Calculated properties

[r2SCAN+D3(BJ)] CS2 (carbon disulphide) in Pa-3: hole effective mass (harmonic mean over directions) = 1.663 m0, GH = 3.32 GPa, Young's modulus E in the Hill approximation = 8.59 GPa, second-order elastic constant C11 = 10.23 GPa, second-order elastic constant C12 = 5.42 GPa
[MS0] HfY2MgO6 in R3: average electron effective mass = 0.65 m0